Simulation summary

compound; symmetry; functional; modulus of rigidity (Hill average) [GPa]; aggregate Young's modulus Y (VRH) [GPa]; c11 [GPa]; c12 [GPa]; c13 [GPa]; c33 [GPa]
LaRh2Si2P; I4/mmm; MACE-MPA-0 (machine-learned potential); 42.21; 111.1; 179.6; 102.5; 49.23; 160.6